First-principles data

Q: What does PBEsol + Boltzmann transport with a constant mean free path give for LaAuCd [P-62m] (r2SCAN structure) (remark: not checked against measurements)?
A: The transverse orbital magnetoresistance Δρ/ρ (averaged over three axes, with field times mean free path at 100 T nm) is 1.9 %, the transverse orbital magnetoresistance Δρ/ρ (averaged over three axes, with field times mean free path at 1000 T nm) is 58 %, the longitudinal orbital magnetoresistance Δρ/ρ (averaged over three axes, with field times mean free path at 100 T nm) is 0.85 % and the longitudinal orbital magnetoresistance Δρ/ρ (averaged over three axes, with field times mean free path at 1000 T nm) is 17 %.

Q: What does r2SCAN with spin–orbit coupling + Boltzmann transport with a constant mean free path give for orthorhombic Pt2ScSi [Cmcm] (geometry optimized at the r²SCAN level, axis convention a < c < b) (remark: not checked against measurements)?
A: The transverse orbital magnetoresistance Δρ/ρ (averaged over three axes, with field times mean free path at 100 T nm) is 0.91 %, the transverse orbital magnetoresistance Δρ/ρ (averaged over three axes, with field times mean free path at 1000 T nm) is 34 %, the longitudinal orbital magnetoresistance Δρ/ρ (averaged over three axes, with field times mean free path at 100 T nm) is 0.19 % and the longitudinal orbital magnetoresistance Δρ/ρ (averaged over three axes, with field times mean free path at 1000 T nm) is 6.3 %.